DFT results

| compound | case | method | remark | energy of the crystal that it was cut from relative to the bulk monoclinic (P21/c) phase [meV per cation] |
|---|---|---|---|---|
| free-standing (100) slab of tetragonal (P42/nmc) HfO$_2$ with 8 cation layers | reference cell for hkl: 3.6 × 3.6 × 5.2 Å, adsorbate loading per face: 4 H$_2$O per 37 Å² | one-shot HSE06 on r2SCAN+rVV10 orbitals and geometries | not checked against measurements | 155.5 |